crystal	space group	system	functional	remark	result
MgNiAu₆	P4/mmm	neutral Au_Ni, 32-atom cell, from the pure elements	GGA-PBEsol	-	formation enthalpy -0.3 eV
In₇GaSe₅S₃	P3m1	neutral v_S (site 3 of 3), 48-atom cell	HSE06+D3(BJ)	-	theoretical widest band gap in the vicinity of the Fermi level 1.097 eV; theoretical E_LUMO − E_HOMO 1.097 eV
Cs₂Ga₂P₂O	C2/m	-	SevenNet-l3i5 (machine-learned potential)	-	VRH shear modulus G 10.69 GPa; E_Hill 27.08 GPa; maximum phonon frequency at Γ (simulation cell) 528.6 cm-1; VRH Poisson's ratio 0.266; vL (polycrystal) 2.794 km s⁻¹; polycrystalline shear wave velocity 1.577 km s⁻¹
CdIn₄As₄Se(112̄0) slab	R3m	6.5 Å film	HSE	-	theoretical band gap 1.2 eV
AsSeCl	-	neutral v_Cl in a sheet, 36-atom cell	HSE	doubtful	ionization potential 4.8 eV
Mg₆NiO₈	Fm3̄m	-	HSE	-	ΔEf -2.4 eV atom⁻¹
ScAuAg	-	slab cut parallel to the (110) plane, about 7 Å thick	AM05	-	theoretical band gap 0.0 eV
TiPt₁₂Sn₃	P4/mmm	Zn_Sn (site 1 of 2), 1 in 6	r2SCAN+SOC	doubtful: it includes the strain energy of another functional's geometry	ΔE_sub -0.3 eV
MgIn₅Se₈	I4̄m2	neutral Seᵢ, 28-atom cell, from the pure elements	DFT-LDA	doubtful: it includes the strain energy of another functional's geometry	formation enthalpy 0.8 eV
Cd2Zn3STe4	R3m	-	PET-OMAD-S (machine-learned potential)	-	minimum optical phonon frequency ω_min at the Γ point (imaginary modes negative) 19.46 cm-1
Ti3Ag2	I4/mmm	neutral Ti vacancy (next to 8 Ti), 25-atom cell	mBEEF	-	D(E) averaged from about 0.4 eV below to about 0.4 eV above EF 0.923 states/eV per atom
Ca₃PdCu(010) slab	P2₁/m	6.3 Å film	PET-MAD-S 1.6 (machine-learned potential)	-	specific surface energy 0.8 J/m²